Computed values

- CH3CH(CH)OH adsorbed on Rh(111): r2SCAN+rVV10//rev-vdW-DF2 (remark: the same calculation in rev-vdW-DF2 missed its lab check; some starts fell apart, so it may be short-lived; the slab's lower magnetic state isn't used) formation energy (against CH4(g), H2O(g) and H2(g)) 2.23 eV
- Al(C2H5)(EtCp) adsorbed on Al/Co-terminated CoAl(110): optB88-vdW//rev-vdW-DF2 (remark: the same calculation in rev-vdW-DF2 missed its lab check; the program warned about an electronic state) formation energy (against Al(s), CH4(g) and H2(g)) 5.36 eV
- an O vacancy near the interface of nitrided SiO2 on the polar faces of 4H-SiC, 1.5 Å into the amorphous SiO2 from interface 2, the C face, (000-1), of 4H-SiC against nitrided SiO2, at a site bonded to 2 Si, Fermi level at the VBM of 4H-SiC, against O2 molecules: HISS (remark: one site in one model; not checked against measurements) formation energy (charge +2) 4.33 eV, formation energy (charge +1) 5.38 eV, formation energy (charge 0) 6.09 eV
- SiH adsorbed on Mo(110) already carrying 10.7 F adatoms per square nanometre, 1.12 nm² cell: r2SCAN+rVV10//rev-vdW-DF2 (remark: the same calculation in rev-vdW-DF2 missed its lab check on clean surfaces; the layer rearranges into a higher form than its reference, and a lower one may exist; the layer has a lower arrangement that the search missed) formation energy (against SiH4(g) and H2(g)) -1.17 eV, change in adsorption energy from the clean surface (positive if weaker) 0.45 eV
- Cl_O in low-density a-InGaZnO4 (4.75 g/cm³), at an O site originally bonded to Ga at 1.88 Å, Zn at 2.01 Å, In at 2.26 Å, In at 2.45 Å, Fermi level at the conduction band minimum, against ½Cl2 and ½O2: DD-PBE0 (remark: a learned potential made the glass; not checked against measurements; one site in one model) formation energy (charge +1) 2.49 eV, formation energy (charge -1) 1.26 eV
- BN adsorbed on the Ru(0001) surface: rev-vdW-DF2 (remark: this method missed its lab check) formation energy (against BH3(g), NH3(g) and H2(g)) -1.20 eV
- SiH2N(C(CH3)(NCH(CH3)2))(CH(CH3)2) adsorbed on the (100) surface of CoSi terminated by both Co and Si: r2SCAN+rVV10//rev-vdW-DF2 (remark: the same calculation in rev-vdW-DF2 missed its lab check; the slab's lower magnetic state isn't used) formation energy (against CH4(g), NH3(g), SiH4(g) and H2(g)) 4.69 eV
- cyclo[CH(SiCl)CHCHCHCH] adsorbed on Co/Si-terminated CoSi2(110): r2SCAN+rVV10//rev-vdW-DF2 (remark: the same calculation in rev-vdW-DF2 missed its lab check) formation energy (against HCl(g), SiH4(g), CH4(g) and H2(g)) 3.95 eV